| Formula | Space group | System | Method | Remark | Result |
|---|---|---|---|---|---|
| Sc4C2SbP | P-6m2, No. 187 | - | r2SCAN meta-GGA | - | unit-cell parameter a 3.419 Å; cell length c 13.40 Å |
| Fe | Fm-3m | (111) surface, 9.8 Å film | HSE06 hybrid DFT | - | density of electronic states g(E) within roughly 0.2 eV on either side of the Fermi level 0.490 states/eV per atom; spin polarisation of the electronic states near the Fermi level -56.23 % |
| Ta4W3Ru | Pmmm, No. 47 | - | r2SCAN meta-GGA | - | unit-cell parameter a 3.204 Å; cell parameter along the b axis 4.547 Å; cell length c 9.074 Å |
| HfZrSn | P4/nmm, No. 129 | - | r2SCAN meta-GGA | - | unit-cell parameter a 4.147 Å; cell length c 7.914 Å |
| Ba3Pd2Ge4 | C2/m | (110) surface, 15.9 Å film | HSE06 hybrid DFT | - | WF 2.97 eV |
| Mg3IrZn8 | Cm, No. 8 | - | r2SCAN meta-GGA | - | unit-cell parameter a 8.695 Å; cell parameter along the b axis 5.020 Å; cell length c 8.710 Å |
| ScPt2Zn3 | P6/mmm, No. 191 | - | HSE06 hybrid DFT | - | density of electronic states g(E) within roughly 0.4 eV on either side of the Fermi level 0.407 states/eV per atom |
| MgCd2Zn3Se6 | Cm, No. 8 | neutral Zn vacancy (site 3 of 3), 36-atom supercell, elemental reference states | DFT (PBEsol) | doubtful | formation energy 3.40 eV |
| TiTa2Ru4Al(11-20) surface | R-3m, No. 166 | 10.9 Å slab | r2SCAN+SOC | - | density of electronic states g(E) within roughly 0.2 eV on either side of the Fermi level 0.473 states/eV per atom |
| Hf3Zr4N7 | R3 | Se substituting for N (site 2 of 3), 1 in 14 | HSE06 hybrid DFT | - | density of electronic states g(E) within roughly 0.4 eV on either side of the Fermi level 0.292 states/eV per atom |
| K2HOBr(010) surface | P21/m, No. 11 | 8.4 Å slab | DFT-LDA | - | computed band gap Eg 3.32 eV |
| PtPdSi(010) surface | Amm2, No. 38 | 3.7 Å slab | DFT (PBEsol) | - | density of electronic states g(E) within roughly 0.2 eV on either side of the Fermi level 0.485 states/eV per atom |
| HfTi2CrC4 | C2/m, No. 12 | - | r2SCAN meta-GGA | - | magnetic moment 0.23 μB per atom |
| TiTa2Se4(110) surface | C2/m, No. 12 | 13.1 Å slab | HISS | - | E_vac − E_VBM 4.68 eV |
| YFe2O4 | P2/m | Ni substituting for Fe, 1 in 8 | r2SCAN meta-GGA | doubtful: the cell's symmetry or starting geometry may have kept it from a lower structure | unit-cell parameter a 6.065 Å; cell parameter along the b axis 3.498 Å; cell length c 8.370 Å; doped-site bond distance d_avg, averaged over the 5 nearest neighbours 2.172 Å; relative variation of the volume per atom -0.550 % |
| AgIr2Cu21 | P2/m, No. 10 | - | HSE06 hybrid DFT | - | heat of formation 0.07 eV per atom |
| LaPdSn2 | Cmcm | (100) surface, 11.2 Å film | r2SCAN meta-GGA | - | density of electronic states g(E) within roughly 0.2 eV on either side of the Fermi level 0.599 states/eV per atom |
| antiperovskite Ca3SnO | Pm-3m | In substituting for Ca, 1 in 21 | HSE06 hybrid DFT | - | computed largest gap near EF 0.471 eV; computed ε(lowest unoccupied) − ε(highest occupied) 0.000 eV |
| SnSi4C2Ge3 | Cm | neutral C interstitial, 30-atom cell, from the pure elements | DFT (PBEsol) | - | formation energy 1.16 eV |
| ordered SrZn2Ge0.5Si1.5 | P-4m2, No. 115 | - | HSE06 hybrid DFT | - | density of electronic states g(E) within roughly 0.4 eV on either side of the Fermi level 0.171 states/eV per atom |
| Mg7PTe8 | Fmm2, No. 42 | dopants close together | PBEsol+SOC | doubtful: it includes the strain energy of another functional's geometry | pairwise interaction energy ΔE_int (positive = repulsive) -1.159 eV |
| Co6PdNi(11-20) surface | P3m1, No. 156 | 5.0 Å slab | DFT (PBEsol) | - | E_surf 2.62 J m-2 |
| HfCuGaAl | Pmmm, No. 47 | neutral H interstitial defect, 32-atom supercell, elemental reference states | r2SCAN meta-GGA | - | formation energy 0.15 eV |
| Na3CrCl6 | P-31c, No. 163 | Br on the Cl site, substituted fraction x = 1/24 | HSE06 hybrid DFT | - | substitutional energy 0.45 eV |
| Fe2Al3 | I4/mmm, No. 139 | - | WC | - | density of electronic states g(E) within roughly 0.2 eV on either side of the Fermi level 0.931 states/eV per atom; spin polarisation of the electronic states near the Fermi level -13.70 %; largest local spin magnetic moment μ_spin 0.077 Bohr magnetons |
| Ge3Si6C(11-20) surface | R3m, No. 160 | 5.6 Å slab | HSE06 hybrid DFT | doubtful: it includes the strain energy of another functional's geometry | E_surf 1.01 J m-2 |
| Hf2TiAl3(10-10) surface | P63/mmc, No. 194 | 4.6 Å slab | HSE06 hybrid DFT | doubtful: it includes the strain energy of another functional's geometry | E_surf 1.78 J m-2 |
| VPt5Ni6(001) surface | Immm, No. 71 | 5.6 Å slab | r2SCAN meta-GGA | doubtful | computed band gap Eg 0.00 eV |
| Mo2Ir5Pt | Amm2, No. 38 | neutral antisite Pt on the Ir sublattice (site 3 of 3), 32-atom simulation cell | r2SCAN meta-GGA | - | density of electronic states g(E) within roughly 0.4 eV on either side of the Fermi level 0.738 states/eV per atom |
| Pd2Ag5(001) surface | C2/c, No. 15 | 7.3 Å slab | HSE06 hybrid DFT | - | computed band gap Eg 0.00 eV |
| Mg4STe3 | Pmm2 | neutral Mg vacancy (next to 4 Te), 32-atom cell, from the pure elements | MS1 | doubtful: it includes the strain energy of another functional's geometry | formation energy 4.17 eV |
| WMo2O8 | - | neutral antisite W on the Mo sublattice in a sheet, 33-atom supercell, elemental reference states | AM05 | doubtful: it includes the strain energy of another functional's geometry | formation energy -0.30 eV |